Simulation summary

| Compound | Symmetry | measured | Method | Remark | Result |
|---|---|---|---|---|---|
| In₂SSe₂ | Cm, no. 8 | - | DFT-PBEsol | - | volume per atom 27.7 Å³ per atom |
| YRh₂Sn | I4/mmm, no. 139 | - | DFT-PBEsol | without LO-TO splitting | ω_max(Γ) 213 1/cm |
| Nb₂Pt | I4/mcm, no. 140 | - | HSE12 | - | volume per atom 17.5 Å³ per atom |
| Au4MnCu | P2/m | - | r²SCAN+rVV10 | - | density of electronic states g(E) within roughly 0.4 eV on either side of the Fermi level 0.320 states/eV per atom; spin polarization near the Fermi level -15.39 %; highest spin magnetic moment among all atomic sites 4.275 Bohr magnetons |
| CdPb₃SeTe₃ | R3m, no. 160 | - | DFT-r2SCAN | - | electron effective mass m* 0.20 m0 |
| In2Al2N3Sb | Cm | - | DFT-r2SCAN | - | mass per unit volume 5.389 g/cm³; average nearest-neighbour interatomic distance 2.043 Å; a-axis lattice constant 10.96 Å; b-axis lattice constant 3.362 Å; c 7.504 Å; lattice angle β of the conventional cell 94.52 ° |
| L12 PtNi₃ | Pm3̄m, no. 221 | saturation moment per atom = 0.415 μB (Cu3Au type, 0 K, ordered state) | DFT-r2SCAN | - | net magnetic moment μ 0.71 μB/atom |
| MgZn₂S₃ | P6₃mc, no. 186 | - | DFT-r2SCAN | - | calculated direct gap Eg,dir 2.976 eV |